{"compound": "Sc3C2", "space_group": "P-3m1", "system": "neutral C vacancy, 35-atom cell", "method": "r²SCAN", "mean outward NN displacement Δr around the defect [Å]": 0.127, "max. displacement of host atoms [Å]": 0.144}
{"compound": "Al2 C2 Nb1 Zr3", "space_group": "P3m1, No. 156", "system": "neutral vacancy on the Al sublattice (next to 6 Al, 3 Nb and 3 Zr), 32-site supercell", "method": "r²SCAN", "mean outward NN displacement Δr around the defect [Å]": -0.010, "max. displacement of host atoms [Å]": 0.086}
{"compound": "Ge1 V6 W1", "space_group": "Pm3̄, No. 200", "system": "neutral W on the vanadium site, 32-site supercell", "method": "r²SCAN", "mean outward NN displacement Δr around the defect [Å]": 0.015, "max. displacement of host atoms [Å]": 0.064}
{"compound": "In4 Ir1 Pt1 Sc2", "space_group": "Amm2, No. 38", "system": "neutral Ir on the In site (12-fold site), 24-site supercell", "method": "r²SCAN", "mean outward NN displacement Δr around the defect [Å]": -0.147, "max. displacement of host atoms [Å]": 0.398}
{"compound": "Ac1 Na1 Te2", "space_group": "R3̄m, No. 166", "system": "neutral vacancy on the Na sublattice, 28-site supercell", "method": "r²SCAN", "mean outward NN displacement Δr around the defect [Å]": 0.064, "max. displacement of host atoms [Å]": 0.076}
{"compound": "ordered Ge₁.₅Si₁.₅N₄", "space_group": "Cc, No. 9", "system": "neutral vacancy on the Si sublattice (site 1 of 3), 28-site supercell", "method": "r²SCAN", "mean outward NN displacement Δr around the defect [Å]": 0.173, "max. displacement of host atoms [Å]": 0.290}
{"compound": "Pd1 Zn5", "space_group": "P6̄2m, No. 189", "system": "neutral vacancy on the Pd sublattice, 36-site supercell", "method": "r²SCAN", "mean outward NN displacement Δr around the defect [Å]": -0.037, "max. displacement of host atoms [Å]": 0.052}
{"compound": "B2 P1 Ta5", "space_group": "Fmmm, No. 69", "system": "neutral vacancy on the Ta sublattice (4-fold site), 32-site supercell", "method": "r²SCAN", "mean outward NN displacement Δr around the defect [Å]": 0.030, "max. displacement of host atoms [Å]": 0.100}
{"compound": "Ga1 Hf1 S1", "space_group": "P4/nmm, No. 129", "system": "neutral S on the Ga site, 48-site supercell", "method": "r²SCAN", "mean outward NN displacement Δr around the defect [Å]": 0.020, "max. displacement of host atoms [Å]": 0.043}
{"compound": "Ag1 In9 Ni5", "space_group": "P31m, No. 157", "system": "neutral In on the Ni site (next to 8 In and 3 Ni), 30-site supercell", "method": "r²SCAN", "mean outward NN displacement Δr around the defect [Å]": 0.104, "max. displacement of host atoms [Å]": 0.255}
{"compound": "B1 Ga1 La1 Ni3", "space_group": "P3̄1m, No. 162", "system": "neutral Ga on the B site, 36-site supercell", "method": "r²SCAN", "mean outward NN displacement Δr around the defect [Å]": 0.239, "max. displacement of host atoms [Å]": 0.242}
{"compound": "Au1 Cs1 P1 Rb1", "space_group": "Amm2, No. 38", "system": "neutral vacancy on the Au sublattice, 32-site supercell", "method": "r²SCAN", "mean outward NN displacement Δr around the defect [Å]": 0.164, "max. displacement of host atoms [Å]": 0.219}
{"compound": "Ba2 Bi1 Cu1 O6", "space_group": "I4/mmm, No. 139", "system": "neutral vacancy on the Bi sublattice, 40-site supercell", "method": "r²SCAN", "mean outward NN displacement Δr around the defect [Å]": 0.240, "max. displacement of host atoms [Å]": 0.515}
{"compound": "K2TlCl3", "space_group": "Immm", "system": "neutral Cl vacancy (site 2 of 2), 30-atom cell", "method": "HSE06", "mean outward NN displacement Δr around the defect [Å]": -0.013, "max. displacement of host atoms [Å]": 0.387}
{"compound": "Ag1 Au1 Zr2", "space_group": "P4mm, No. 99", "system": "neutral Zr on the Ag site, 32-site supercell", "method": "r²SCAN", "remark": "doubtful: the result may have an error that comes from the set-up or the analysis", "mean outward NN displacement Δr around the defect [Å]": 0.035}
{"compound": "Ba6 Rh1 Sb2", "space_group": "P31m, No. 157", "system": "neutral Rh on the Sb site, 27-site supercell", "method": "PBEsol", "mean outward NN displacement Δr around the defect [Å]": -0.142, "max. displacement of host atoms [Å]": 0.247}